Simulation summary

Calculations on magnesium-doped Hf0.5Zr0.5O2, monoclinic P21/c polymorph, 3.12% cation-site substitution, 1.56% of O sites vacant as compensation (polar-phase (001) in-plane lattice, ε_∥ = -2%, this phase in its lowest-energy epitaxial orientation, single quasirandom Zr16Hf15MgO63 supercell) with HSE06 on r²SCAN+rVV10 geometries (remark: not checked against measurements) yield an energy above the polar Pca2_1 film of -49.1 meV per formula unit.